Computed values

With r²SCAN on HSE06 geometries, we obtain for Si on Hf's site next to interstitial Li in monoclinic HfO2 (space group P21/c) (charge 0, spin 1/2, about C1 symmetry, nucleus: O with 1 Li at 1.90 Å and 3 Hf at 2.12 to 2.21 Å, 2.73 Å from the atom with the most spin) (remark: this charge is never the stable one) a quadrupolar coupling constant χ of oxygen-17 of 0.97 MHz and a Voronoi spin population of the atom of 0.032 electrons.